HSE12s run on V₂MoAu [P4/mmm], Zn atom occupying an Au lattice site (Zn_Au), substitution level 1/8 finished: density of states within about 0.4 eV of the Fermi level = 0.801 states/eV per atom
DFT-HSE06 run on Nb₂CuCS₂ (112̄0) surface [P3m1], thickness t = 10.0 Å finished: computed band gap = 0.00 eV
DFT-r2SCAN run on CuAl2-type FeGe₂, Sb atom occupying a Fe lattice site (SbFe), substitution level 1/8 finished: substitution energy = 2.81 eV
DFT-r2SCAN run on MgS [P42/mnm], As substituting for S, 1 in 16 finished: net spin moment of the cell = 0.999 μB, largest spin moment on one atom = 0.349 μB
r²SCAN+SOC run on Zr4PdAg [P4/mmm], neutral Pd vacancy, 24-atom cell, from the pure elements (remark: doubtful: it includes the strain energy of another functional's geometry) finished: formation energy = 2.28 eV
DFT-PBEsol run on Sr2PdIn2, (001) film, about 11 Å thick (on the ordered crystal's own axes), with Al for the outermost In finished: density of states within about 0.2 eV of the Fermi level = 0.733 states/eV per atom
DD-RSH-CAM run on YMn₃Ga₄O₁₂ [Im3̄] (remark: not the ground state) finished: largest spin moment on one atom = 3.644 μB
DFT-HSE06 run on L13 Pt₃Cu, neutral Pt vacancy (VPt) (next to 4 Cu and 8 Pt), Pt-rich limit, 32-atom supercell (remark: doubtful: it includes the strain energy of another functional's geometry) finished: formation energy = 1.70 eV